Computed values

Formula & Symmetry & Method & Bulk elastic modulus [GPa] \\
\hline
RbLi2AcSb2 & #12 & SevenNet-l3i5 (machine-learned potential) & 19 \\
Ti2Ni3Cu3 & R32 & EAM (force field) & 106 \\
Ag5Al4 & #139 & EAM (force field) & 107 \\
Hf2AgS4 & #227 & HISS & 86 \\
CuHg2GaS4 & #82 & PBEsol & 72 \\
NbMo3Co3 & #187 & r²SCAN & 269 \\
InNiO3 & #161 & PBEsol & 176 \\
Fr3RbCu3Ag & #69 & PET-MAD-S 1.6 (machine-learned potential) & 13 \\
Ag5SnSe6 & C2/m & PBEsol & 64 \\
Mg3CoF8 & #12 & MACE-MPA-0 (machine-learned potential) & 90 \\
TaNb2Ge2 & #127 & PET-OMAD-S (machine-learned potential) & 178 \\
Pd2Au2Ag3 & #12 & PET-OMAD-S (machine-learned potential) & 148 \\
Ti2CoCu & #225 & EAM (force field) & 122 \\
Pd2AsSe & P21/c & MACE-MPA-0 (machine-learned potential) & 83 \\
PbCd3Se2S2 & #8 & r²SCAN & 37 \\
RbAg3Se2 & #164 & SG4 & 11 \\
PdPt3Se8 & R-3 & PBEsol & 123 \\
Ga5NPAs3 & Cm & PBEsol & 83 \\
IrNi5Zn6 & #65 & PBEsol & 182 \\
Sn5S8Se2 & #12 & PET-MAD-S 1.6+D3(BJ) (machine-learned potential) & 38 \\
Cr2AuSe4 & #227 & r²SCAN & 80 \\
IrRhCo2 & #119 & PET-OMat-S (machine-learned potential) & 139 \\
NbSn2S6 & P-31m & rVV10 & 36 \\
Ba2Sr2Au4As3P & #5 & PET-MAD-S 1.6 (machine-learned potential) & 60 \\
TaMo3C2N2 & P-6m2 & PBEsol & 367 \\
CaPdAl2Ge & #42 & PET-MAD-S 1.6 (machine-learned potential) & 80 \\
Au2CuSn4 & C2/m & PET-OMAD-S (machine-learned potential) & 72 \\
Y3Pd2Ga & #123 & PBEsol & 87 \\
SrCa3Pd4Cu2Ge6 & #8 & PET-OMat-S (machine-learned potential) & 68 \\
Ti3Ru3Ni2Al2 & #38 & PET-OMat-S (machine-learned potential) & 185 \\
Zn6SiGe2O12 & P1 & PBEsol & 121 \\
Pd4Pt2AlIn & #139 & HSE06 & 186 \\